At the GGA-PBEsol level, the (001) surface of RuSe2 (Pa-3, No. 205) (12.0 Å film) shows an E_surf of 1.19 J/m².